Calculated properties

- layer of O adatoms on the stepped Ir(211) face, 15.1 O atoms/nm²: RPBE on rescaled rev-vdW-DF2 geometries (remark: the same calculation in rev-vdW-DF2 missed its lab check on pure metals) integral adsorption energy per O atom relative to gaseous H2O − H2, negative if exothermic 1.36 eV
- a layer of atomic O on the Mo/Si-terminated tetragonal MoSi2(110) surface, 5.6 O atoms/nm²: rev-vdW-DF2 (remark: this method missed its lab check on pure metals) integral adsorption energy per O atom relative to gaseous H2O − H2, negative if exothermic -0.95 eV
- a layer of atomic O on the Cu(100) surface, 5.1 O atoms/nm²: r2SCAN+rVV10 on rescaled rev-vdW-DF2 geometries (remark: the same calculation in rev-vdW-DF2 missed its lab check on pure metals) integral adsorption energy per O atom relative to gaseous H2O − H2, negative if exothermic 0.23 eV